Calculated properties

ωB97M-V/SMD//B3LYP-D4 predicts that the aqueous cleavage of the Ti-N bond of Ti(NH2)3-NHTi(NH2)3 (a cluster model of a nitrogen-rich nitride of Ti) by H2O2 (keeping its O-O bond) (3 further explicit waters, etchant at 1 mol/L, a path on which the metal first binds the new group) (remark: this method missed its lab check; includes the metal's uptake of water; the metal may hold too few waters; forms with a further bridge, which can be much lower, were left out) has an electronic energy of the first transition state (Ti-O bond formation) relative to the separated reactants of -453.1 kJ mol⁻¹ and an E_elec of the Ti–O bond-forming transition state TS3 relative to the sum of the isolated reactant energies of -505.3 kJ mol⁻¹.
ωB97M-V/SMD//B3LYP-D4 gives attack of H₂O₂ on the oxidized titanium nitride surface model Ti(OH)₃-NH₂ in water that cleaves Ti–N and leaves O–O intact (3 further explicit waters, etchant at 1 mol/L, a path on which the metal first binds the new group) (remark: this method missed its lab check; no saddle was found, so a constrained structure stands in for it; includes the metal's uptake of water; the metal may hold too few waters) an electronic energy of the first transition state (Ti-O bond formation) relative to the separated reactants of -59.5 kJ mol⁻¹.
ωB97M-V/SMD//B3LYP-D4 predicts that aqueous oxidation of a corner SiF-Si linkage in an H-terminated 10-atom Si cluster that represents the (111) surface, by the HO₂⁻ ion (3 further explicit waters, etchant at 1 mol/L, multistep oxidation) (remark: this method missed its lab check; no saddle was found, so a constrained structure stands in for it) has an electronic energy of the first transition state (Si-O bond formation) relative to the separated reactants of -22.0 kJ mol⁻¹.
ωB97M-V/SMD//B3LYP-D4 gives Si-Si bond oxidation in an aqueous medium with HO₂⁻ as the oxidant (silicon represented by a SiF₃-SiH(SiH₃)₂ cluster) (3 further explicit waters, etchant at 1 mol/L, multistep oxidation) (remark: this method missed its lab check; no saddle was found, so a constrained structure stands in for it) an electronic energy of the first transition state (Si-O bond formation) relative to the separated reactants of -42.5 kJ mol⁻¹.
ωB97M-V/SMD//B3LYP-D4 gives the Si–O cleavage reaction Si(OH)₃–OGa(OH)₂(H₂O) + F⁻ in water (gallium silicate cluster model) (3 further explicit waters, etchant at 1 mol/L, associative path) (remark: this method missed its lab check; includes the metal's uptake of water; the metal may hold too few waters; forms with a further bridge, which can be much lower, were left out) an electronic energy of the first transition state (Si-F bond formation) relative to the separated reactants of -36.0 kJ mol⁻¹.
ωB97M-V/SMD//B3LYP-D4 gives the reaction of HCl with NbO(OH)₂–ONbO(OH)₂ (model compound for Nb₂O₅) that cleaves the Nb–O linkage in aqueous solution (3 further explicit waters, etchant at 1 mol/L, its parts already together, a path on which the metal first binds the new group) (remark: this method missed its lab check; includes the metal's uptake of water; the metal may hold too few waters; forms with a further bridge, which can be much lower, were left out) an electronic energy of the first transition state (Nb-Cl bond formation) relative to the separated reactants of -98.7 kJ mol⁻¹, an E_el(intermediate) − E_el(separated reactants) with the bond intact and a new non-H2O ligand on the metal of -130.5 kJ mol⁻¹, an electronic energy of the second saddle point (Nb-O breaking) relative to the separated-reactant asymptote of -86.9 kJ mol⁻¹ and a ΔE_el(separated reactants → product complex) of -96.9 kJ mol⁻¹.
ωB97M-V/SMD//B3LYP-D4 gives the oxidation of the Ge–Si bond in SiGe (modeled by the cluster GeH₃-SiH₃) by H₂O₂ combined with HF in aqueous solution (3 further explicit waters, etchant at 1 mol/L, its parts already together, multistep oxidation) (remark: this method missed its lab check; no saddle was found, so a constrained structure stands in for it) an electronic energy of the first transition state (Si-O bond formation) relative to the separated reactants of 63.6 kJ mol⁻¹.